First-principles data

Q: What does PBE give for the (11-20) surface plane of NbCu (P63/mmc) (6.0 Å film)?
A: The WF is 3.9 eV.

Task: estimate the LDA result for the (11-20) surface plane of WC-type molybdenum phosphide (6.4 Å film).
Answer: WF 4.8 eV

Q: What does PBEsol give for the (11-20) surface plane of ordered Hf0.5Zr0.5 (P-6m2) (7.9 Å film)?
A: The WF is 3.2 eV.

Q: What does PBE+D3 give for the (10-10) surface of hcp Zn (P63/mmc) (13.7 Å film)?
A: The WF is 4.1 eV.
Experimentally, Zn (P63/mmc) has a work function of 4.31 eV (293 K, photoelectric threshold).

Task: estimate the r²SCAN result for neutral antisite Sn on the S sublattice (site 3 of 3) in a sheet of TaSn2S5Se (36-atom cell) (remark: doubtful).
Answer: WF 5.5 eV

Q: What does PBE give for the (100) surface plane of TiW (P21/m) (10.9 Å film)?
A: The WF is 3.6 eV.

Q: What does PBE+D3(BJ) give for a sheet of Mg3CuCl8 (P2/m) (1 layer)?
A: The WF is 6.8 eV.

Task: estimate the PBEsol+U result for the (110) surface plane of half-Heusler niobium iron antimonide (4.2 Å film) (remark: doubtful).
Answer: WF 4.2 eV

Task: estimate the revPBE result for a film, in (10-10) orientation, of AuCuSn2 (about 7 Å thick, with Ga for the outermost Sn).
Answer: WF 4.1 eV

Q: What does rev-vdW-DF2 give for the (110) surface plane of tantalum carbide (TaC) (F-43m) (10.2 Å film)?
A: The WF is 4.3 eV.
In experiments on TaC (Fm-3m), the work function is 3.8 eV.

Task: estimate the BLYP result for the (11-20) surface of L11 NiCu (R-3m) (6.2 Å film).
Answer: WF 4.1 eV

Task: estimate the LDA result for the (11-20) surface plane of ordered Ta0.5Nb0.5N (P-6m2) (8.9 Å film).
Answer: WF 4.3 eV

Task: estimate the LDA result for the (100) surface of YNi2Si2 (I4/mmm) (6.0 Å film).
Answer: WF 4.3 eV

Q: What does r²SCAN+SOC give for a film, in (010) orientation, of MgAl5 (about 7 Å thick ({110} on the underlying cubic axes), with Si for the outermost Al)?
A: The WF is 3.9 eV.

Task: estimate the LDA result for a neutral Pb vacancy in a sheet of lead(II) oxide (PbO) (36-atom cell) (remark: doubtful).
Answer: WF 4.7 eV

Task: estimate the PBE result for the (110) surface plane of ordered Sc0.5In0.5N (P4/mmm) (4.6 Å film).
Answer: WF 3.9 eV

Q: What does PBE give for the (110) surface of NiCuAl2 (P4/mmm) (4.1 Å film)?
A: The WF is 4.7 eV.

Task: estimate the PBEsol result for the (11-20) surface plane of ordered Ga0.4Al0.6As0.2Sb0.8 (R3m) (6.4 Å film) (remark: doubtful).
Answer: WF 4.9 eV

Q: What does r²SCAN give for a film, in (110) orientation, of titanium dioxide (TiO2) (about 10 Å thick, with S for the outermost O)?
A: The WF is 6.0 eV.

Q: What does PBE give for the (100) surface plane of lutetium nickel borocarbide (LuNi2B2C) (I4/mmm) (3.5 Å film)?
A: The WF is 4.5 eV.

Q: What does PBE give for the (110) surface plane of Li9Al4 (P-1) (8.7 Å film)?
A: The WF is 3.5 eV.

Task: estimate the LDA result for the (010) surface of orthorhombic NiGe (Pnma) (5.1 Å film).
Answer: WF 4.8 eV

Q: What does PBE+D3(BJ) give for an atomically thin sheet of TiVSe2Te2 (Pm) (1 layer) (remark: doubtful)?
A: The WF is 4.6 eV.

Q: What does PW91 give for the (110) surface plane of YInN2 (P4/mmm) (9.5 Å film)?
A: The WF is 3.7 eV.

Q: What does PBEsol give for the (010) surface plane of Pt3NiSi4 (P21/m) (5.3 Å film)?
A: The WF is 4.8 eV.

Q: What does LDA give for a sheet of PdTa2S4Se2 (C2/m) (2 layers)?
A: The WF is 5.7 eV.

Q: What does PBE give for a film, in (001) orientation, of calcium monosilicide (CaSi) (about 10 Å thick, with Sc for the outermost Ca)?
A: The WF is 3.7 eV.

Q: What does LDA give for the (010) surface of CrB4 (Pnnm) (8.2 Å film)?
A: The WF is 6.1 eV.

Q: What does PBEsol give for the (111) surface plane of L12-ordered PtFe3 (4.3 Å film)?
A: The WF is 4.8 eV.

Q: What does PBEsol give for the (010) surface plane of CoFe (Cmmm) (11.9 Å film)?
A: The WF is 5.1 eV.

Q: What does PBE give for the (001) surface plane of iron monoboride (FeB) (Cmcm) (8.8 Å film)?
A: The WF is 5.0 eV.
Experiment gives FeB (Pnma) a work function of 3.6 eV.

Q: What does PBE+D3(BJ) give for an atomically thin sheet of MnCo2O6 (C2/m) (1 layer)?
A: The WF is 7.7 eV.